{"formula": "Mn₂RhB₂", "sg": "Cmmm", "xc": "PBEsol", "longitudinal acoustic velocity (polycrystalline average) [km/s]": 7.289, "polycrystalline transverse sound velocity [km/s]": 4.061, "ΘD (elastic) [K]": 640.1}
{"formula": "ordered Mg₀.₅Zn₀.₅O", "sg": "Pmn2₁", "xc": "HSE06+BSE", "refractive index at 589 nm including excitonic effects": 1.936}
{"formula": "half-Heusler TaRuSb", "case": "under uniaxial strain of +2.4% in the [001] direction", "xc": "HSE06", "calculated direct gap Eg,dir [eV]": 2.588}
{"formula": "TiVNb₂N₂", "sg": "Imm2", "xc": "r2SCAN", "theoretical density [g/cm3]": 6.749, "avg. NN distance rNN [Å]": 2.045, "cell parameter a [Å]": 4.116, "unit-cell parameter b [Å]": 4.331, "unit-cell edge length c [Å]": 8.631, "mean distance between the niobium site and the 3 closest atoms [Å]": 2.098}
{"formula": "Ti₂Zn₃Ga", "sg": "Pmm2", "case": "lattice parameters set to Zr₂Zn₃Ga values", "xc": "BLYP", "calculated Eg [eV]": 0.00}
{"formula": "ordered Cs₀.₅Rb₀.₅S", "sg": "Imm2", "xc": "PBEsol", "polycrystalline transverse sound velocity [km/s]": 1.242, "ΘD (elastic) [K]": 123.0}
{"formula": "ordered Mg₀.₂₅Zn₀.₇₅Se", "sg": "P-43m", "xc": "PBEsol on HSE06 bands+SOC", "orientation-averaged electron mobility at room temperature [cm²/Vs]": 568.2, "directionally averaged hole mobility at room temperature [cm²/Vs]": 46.37}
{"formula": "InGa₃P₂Sb₂", "sg": "Pm", "case": "under uniaxial strain of -1.5% in the [100] direction", "xc": "HSE06", "average volume per atom [Å³ per atom]": 25.4}
{"formula": "scandium sesquisulfide", "sg": "C2/m", "case": "under uniaxial strain of -0.75% in the [010] direction", "experiment": "unstrained Sc2S3 (Fddd): band gap = 2.8 eV", "xc": "DD-r²SCANH", "calculated Eg [eV]": 2.27}
{"formula": "YNiGa₂", "sg": "R-3m", "xc": "r2SCAN", "theoretical density [g/cm3]": 6.634, "avg. NN distance rNN [Å]": 2.570, "cell parameter a [Å]": 4.046, "unit-cell edge length c [Å]": 15.21, "mean distance between the gallium site and the 6 closest atoms [Å]": 2.562}
{"formula": "Sr₅CdO₆", "sg": "C2/m", "xc": "PBEsol", "ΘD (elastic) [K]": 399.6}
{"formula": "Ga₆P₂AsSb₃", "sg": "P3m1", "case": "under uniaxial strain of +3.6% in the [0001] direction", "xc": "LC-ωPBE", "calculated Eg [eV]": 4.29}